zinc-blende AlSb (110)/cubic CuI (110) stack by r²SCAN+rVV10 -> separation work 0.894 J m⁻², shortest interfacial contact distance 2.48 angstrom, interfacial dipole 0.257 eV
cubic CaS (100)/orthorhombic Sb2S3 (101) stack, lattice match 2 by r²SCAN+rVV10 -> separation work 0.366 J m⁻², shortest interfacial contact distance 2.95 angstrom, interfacial dipole -0.558 eV
P63mc InN(11-20) on I4/m Ba2CaWO6(001) by r²SCAN+rVV10 -> separation work 1.87 J m⁻², shortest interfacial contact distance 2.02 angstrom, interfacial dipole 1.09 eV
tetragonal FeF2 (101)/rutile CoF2 (101) stack by r²SCAN+rVV10 -> separation work 1.55 J m⁻², shortest interfacial contact distance 2.06 angstrom, interfacial dipole -0.158 eV
hexagonal MgB2 (10-10)/β-W (111) stack by r²SCAN+rVV10 -> separation work 6.44 J m⁻², shortest interfacial contact distance 2.06 angstrom, work function difference (MgB2 minus W) 0.422 eV
hexagonal Mg (10-10)/D03 LaMg3 (100) stack by r²SCAN+rVV10 -> separation work 1.55 J m⁻², shortest interfacial contact distance 2.88 angstrom, work function difference (Mg minus LaMg3) 0.426 eV
fcc Pd (111)/hexagonal Pm (0001) stack by r²SCAN+rVV10 -> separation work 4.34 J m⁻², shortest interfacial contact distance 2.54 angstrom, work function difference (Pd minus Pm) 1.98 eV
fluorite CaF2 (111)/tetragonal Ba2TiSi2O8 (100) stack by r²SCAN+rVV10 -> separation work 0.508 J m⁻², shortest interfacial contact distance 2.24 angstrom, interfacial dipole 0.235 eV